r2SCAN+rVV10 run on shorted BaTiO3-based FeCAP (P4mm phase, (001) orientation) with Pd(001) electrodes, 16 cation planes thick, ending in TiO2 below and BaO above, fcc Pd strained to fit the film, abrupt single-domain model, polarized toward the top interface, reached by spontaneous reversal from the opposite polarity, at the interface that the polarization points away from (remark: not checked against measurements) finished: height of the first electrode layer above the film's outermost cations = 2.22 Å, first-layer buckling of the electrode = 0.00 Å, total Bader charge in the interface-side half of the electrode slab = 0.81 e/nm², mean Bader charge q_Bader of the film's outermost O = -1.17 e, signed distance from the film's outermost cation plane to its outermost oxygen atom (outward positive) = 0.11 Å